{"compound": "SnSc2Te4", "space_group": "R3m", "method": "SevenNet-l3i5 (machine-learned potential)", "remark": "doubtful: it includes the strain energy of another functional's geometry", "total-energy difference E − E_I-4m2 [meV/atom]": -51.15}